Calculated properties

1. NaAuP [C2/m]: r2SCAN reflectance at a wavelength of 450 nm 37 %, reflectance at a wavelength of 550 nm 37 %, reflectance at a wavelength of 633 nm 38 %, reflectance at a wavelength of 650 nm 37 %
2. Au$_5$Mg$_2$ [C2/c]: r2SCAN reflectance at a wavelength of 450 nm 66 %, reflectance at a wavelength of 550 nm 79 %, reflectance at a wavelength of 633 nm 82 %, reflectance at a wavelength of 650 nm 82 %
3. Sc$_5$O$_7$ [C2/m]: r2SCAN reflectance at a wavelength of 450 nm 8 %, reflectance at a wavelength of 550 nm 6 %, reflectance at a wavelength of 633 nm 8 %, reflectance at a wavelength of 650 nm 11 %
4. MgHf2Zr [P4mm]: r2SCAN reflectance at a wavelength of 450 nm 55 %, reflectance at a wavelength of 550 nm 59 %, reflectance at a wavelength of 633 nm 60 %, reflectance at a wavelength of 650 nm 61 %
5. Ag$_4$SrAs$_2$ [R$\bar{3}$m]: r2SCAN reflectance at a wavelength of 450 nm 44 %, reflectance at a wavelength of 550 nm 49 %, reflectance at a wavelength of 633 nm 49 %, reflectance at a wavelength of 650 nm 49 %
6. Hf$_2$ThN$_4$ [Cmcm]: r2SCAN reflectance at a wavelength of 450 nm 30 %, reflectance at a wavelength of 550 nm 29 %, reflectance at a wavelength of 633 nm 29 %, reflectance at a wavelength of 650 nm 29 %
7. Rh$_2$Nb$_4$Ta$_5$ [C2/m]: r2SCAN reflectance at a wavelength of 450 nm 57 %, reflectance at a wavelength of 550 nm 64 %, reflectance at a wavelength of 633 nm 66 %, reflectance at a wavelength of 650 nm 67 %
8. BiGa$_5$Sr$_5$ [P$\bar{6}$m2]: r2SCAN reflectance at a wavelength of 450 nm 53 %, reflectance at a wavelength of 550 nm 50 %, reflectance at a wavelength of 633 nm 57 %, reflectance at a wavelength of 650 nm 57 %
9. fcc Ru: r2SCAN reflectance at a wavelength of 450 nm 77 %, reflectance at a wavelength of 550 nm 74 %, reflectance at a wavelength of 633 nm 73 %, reflectance at a wavelength of 650 nm 74 %
10. InIr$_2$La$_2$ [C2/c]: r2SCAN reflectance at a wavelength of 450 nm 48 %, reflectance at a wavelength of 550 nm 49 %, reflectance at a wavelength of 633 nm 51 %, reflectance at a wavelength of 650 nm 52 %
11. Ag$_3$La$_2$Sr [P4/mmm]: r2SCAN reflectance at a wavelength of 450 nm 41 %, reflectance at a wavelength of 550 nm 51 %, reflectance at a wavelength of 633 nm 52 %, reflectance at a wavelength of 650 nm 52 %
12. Al$_4$Ga$_3$Sr [P4/mmm]: r2SCAN reflectance at a wavelength of 450 nm 70 %, reflectance at a wavelength of 550 nm 60 %, reflectance at a wavelength of 633 nm 66 %, reflectance at a wavelength of 650 nm 66 %
13. AlZn$_2$Ca$_2$ [C2/m]: r2SCAN reflectance at a wavelength of 450 nm 59 %, reflectance at a wavelength of 550 nm 63 %, reflectance at a wavelength of 633 nm 66 %, reflectance at a wavelength of 650 nm 67 %
14. AgAuZn2 [Cm]: r2SCAN reflectance at a wavelength of 450 nm 64 %, reflectance at a wavelength of 550 nm 70 %, reflectance at a wavelength of 633 nm 75 %, reflectance at a wavelength of 650 nm 77 %
15. ZnRuNb$_6$ [Pm$\bar{3}$]: r2SCAN reflectance at a wavelength of 450 nm 62 %, reflectance at a wavelength of 550 nm 66 %, reflectance at a wavelength of 633 nm 70 %, reflectance at a wavelength of 650 nm 71 %
16. Al$_6$TiHf [P4/mmm]: r2SCAN reflectance at a wavelength of 450 nm 50 %, reflectance at a wavelength of 550 nm 48 %, reflectance at a wavelength of 633 nm 45 %, reflectance at a wavelength of 650 nm 47 %
17. Mo$_2$WNbB$_4$ [Amm2]: r2SCAN reflectance at a wavelength of 450 nm 50 %, reflectance at a wavelength of 550 nm 52 %, reflectance at a wavelength of 633 nm 56 %, reflectance at a wavelength of 650 nm 58 %
18. Au$_3$NiY$_4$ [Pmm2]: r2SCAN reflectance at a wavelength of 450 nm 48 %, reflectance at a wavelength of 550 nm 58 %, reflectance at a wavelength of 633 nm 58 %, reflectance at a wavelength of 650 nm 58 %
19. Ca5Ag5Zn2 [C2/m]: r2SCAN reflectance at a wavelength of 450 nm 67 %, reflectance at a wavelength of 550 nm 71 %, reflectance at a wavelength of 633 nm 74 %, reflectance at a wavelength of 650 nm 73 %
20. La2Ru2Cu [C2/c]: r2SCAN reflectance at a wavelength of 450 nm 59 %, reflectance at a wavelength of 550 nm 56 %, reflectance at a wavelength of 633 nm 56 %, reflectance at a wavelength of 650 nm 56 %
21. Be$_7$Rh$_2$ [Cmcm]: r2SCAN reflectance at a wavelength of 450 nm 48 %, reflectance at a wavelength of 550 nm 59 %, reflectance at a wavelength of 633 nm 59 %, reflectance at a wavelength of 650 nm 59 %
22. In$_2$MgLa [P4/mmm]: r2SCAN reflectance at a wavelength of 450 nm 64 %, reflectance at a wavelength of 550 nm 70 %, reflectance at a wavelength of 633 nm 70 %, reflectance at a wavelength of 650 nm 71 %
23. D022 Ni$_3$Ta: r2SCAN reflectance at a wavelength of 450 nm 59 %, reflectance at a wavelength of 550 nm 56 %, reflectance at a wavelength of 633 nm 54 %, reflectance at a wavelength of 650 nm 53 %
24. In$_2$Hf$_4$CP [P$\bar{3}$m1]: r2SCAN reflectance at a wavelength of 450 nm 48 %, reflectance at a wavelength of 550 nm 50 %, reflectance at a wavelength of 633 nm 52 %, reflectance at a wavelength of 650 nm 52 %